First-principles data

compound  space group  functional  calculated bandgap [eV]
HfPdCuIn  Imm2  r²SCAN+SOC  0.00